According to vdW-DF3-opt2, Cu12Sb4S13 (I-43m) has a lattice constant a of 10.300 Å. In experiments on Cu12Sb4S13 (I-43m), a = 10.327 Å (tetrahedrite, 298 K, X-ray diffraction).